First-principles data

At the PBEsol level, Bi2Tl (P6/mmm) shows a net magnetic moment μ of 0.00 μB/atom. According to rev-vdW-DF2, CdAs2Cl2 (R-3m) has a net magnetic moment μ of 0.00 μB/atom. According to r2SCAN+rVV10, Bi2Ti2O7 (Fd-3m) has a net magnetic moment μ of 0.00 μB/atom. According to r2SCAN, PbP2N4 (P63) has a net magnetic moment μ of 0.00 μB/atom.